Calculated properties

Na4CP2O7·2H2O (P-4) was studied in r2SCAN+rVV10, where its avg. Bader vol. (Na) equals 8.5 Å³, its avg. Bader vol. (H) equals 1.9 Å³, its avg. Bader vol. (C) equals 10.0 Å³, its avg. Bader vol. (P) equals 3.5 Å³ and its avg. Bader vol. (O) equals 18.0 Å³.

Within r2SCAN, the Y-Mg-Au compound Y3Mg4Au4 (Immm) is found to have an avg. Bader vol. (Y) of 17.1 Å³, an avg. Bader vol. (Mg) of 7.5 Å³ and an avg. Bader vol. (Au) of 41.0 Å³.

CaPuO2Br (P21/m) was studied in r2SCAN+U, where its avg. Bader vol. (Ca) equals 13.6 Å³, its avg. Bader vol. (Pu) equals 21.2 Å³, its avg. Bader vol. (O) equals 15.7 Å³ and its avg. Bader vol. (Br) equals 41.6 Å³.

Within r2SCAN+rVV10, the rubidium potassium phosphide RbKP3 (Fmmm) is found to have an avg. Bader vol. (Rb) of 30.3 Å³, an avg. Bader vol. (K) of 21.5 Å³ and an avg. Bader vol. (P) of 32.0 Å³.

Within r2SCAN, Y4CoGa3 (Pmm2) is found to have an avg. Bader vol. (Y) of 18.0 Å³, an avg. Bader vol. (Co) of 26.9 Å³ and an avg. Bader vol. (Ga) of 28.7 Å³.

Within r2SCAN, HfSn(PO4)2 (C2/m) is found to have an avg. Bader vol. (Hf) of 9.9 Å³, an avg. Bader vol. (Sn) of 21.0 Å³, an avg. Bader vol. (P) of 2.8 Å³ and an avg. Bader vol. (O) of 16.0 Å³.

La(BH4)3 (Fm-3c) was studied in r2SCAN, where its avg. Bader vol. (La) equals 19.6 Å³, its avg. Bader vol. (B) equals 3.6 Å³ and its avg. Bader vol. (H) equals 10.3 Å³.

the V-Fe-Rh-Ir compound VFeRhIr (I-4m2) was studied in r2SCAN, where its avg. Bader vol. (V) equals 9.1 Å³, its avg. Bader vol. (Fe) equals 10.3 Å³, its avg. Bader vol. (Rh) equals 15.7 Å³ and its avg. Bader vol. (Ir) equals 18.4 Å³.

Within r2SCAN+rVV10, CrPo2 (Pnnm) is found to have an avg. Bader vol. (Cr) of 14.1 Å³ and an avg. Bader vol. (Po) of 36.3 Å³.

Within r2SCAN, Ce2Hf2O5Se2 (I4/mmm) is found to have an avg. Bader vol. (Ce) of 18.1 Å³, an avg. Bader vol. (Hf) of 11.1 Å³, an avg. Bader vol. (O) of 16.3 Å³ and an avg. Bader vol. (Se) of 28.4 Å³.

the Sr-Rh-Zn compound Sr8RhZn2 (C2/m) was studied in r2SCAN+rVV10, where its avg. Bader vol. (Sr) equals 40.1 Å³, its avg. Bader vol. (Rh) equals 53.2 Å³ and its avg. Bader vol. (Zn) equals 50.5 Å³.

Within r2SCAN, Ti6NiZn5 (Immm) is found to have an avg. Bader vol. (Ti) of 11.8 Å³, an avg. Bader vol. (Ni) of 18.6 Å³ and an avg. Bader vol. (Zn) of 18.3 Å³.

Within r2SCAN+rVV10, C5H9ClN6O2 (P21) is found to have an avg. Bader vol. (C) of 8.0 Å³, an avg. Bader vol. (H) of 4.5 Å³, an avg. Bader vol. (O) of 15.5 Å³, an avg. Bader vol. (N) of 13.6 Å³ and an avg. Bader vol. (Cl) of 33.0 Å³.

the Sr-Pd-Au-Al compound Sr2Pd3AuAl4 (P-4m2) was studied in r2SCAN, where its avg. Bader vol. (Sr) equals 18.4 Å³, its avg. Bader vol. (Pd) equals 31.1 Å³, its avg. Bader vol. (Au) equals 29.9 Å³ and its avg. Bader vol. (Al) equals 11.0 Å³.

IrCuGa4 (I41/amd) was studied in r2SCAN, where its avg. Bader vol. (Ir) equals 23.2 Å³, its avg. Bader vol. (Cu) equals 15.3 Å³ and its avg. Bader vol. (Ga) equals 15.1 Å³.

Ba2FeTeO6 (C2/m) was studied in r2SCAN+U, where its avg. Bader vol. (Ba) equals 22.7 Å³, its avg. Bader vol. (Fe) equals 9.3 Å³, its avg. Bader vol. (Te) equals 8.3 Å³ and its avg. Bader vol. (O) equals 13.4 Å³.